Simulation summary

Compound	Space group	Case	Method	Result	experiment
Fe7Co	Im-3m	+2.4% biaxial strain in the (001) plane	DFT (PBE)	electronic DOS in a window of about ±0.2 eV centered on the Fermi energy 0.826 states/eV per atom; spin polarization around the Fermi energy 30.71 %; maximum spin magnetic moment on a single atom 2.443 Bohr magnetons	-
Cd2SeTe	P-4m2	-	r2SCAN meta-GGA	ΔE_f -0.64 eV/atom	-
MnSr2NaAs3	Cm	-	DFT (PBE)	V/N 26.0 Å³ per atom	-
NbC	R3m	-	rev-vdW-DF2	calculated density 6.737 g/cm³; average distance from each atom to its closest neighbor 2.084 Å; lattice parameter a 3.200 Å; unit-cell edge length c 17.50 Å; average nearest-neighbor distance at the 3-coordinate Nb site 2.108 Å	NbC (cubic, Fm-3m): density 7.82 g/cm³ (298 K)